First-principles data

Compound & Space group & Case & Theory & Calculated band gap [eV] \\
\hline
MgCdSe2 & Cm & at 1 GPa & GW (G0W0 from HSE06) & 3.1 \\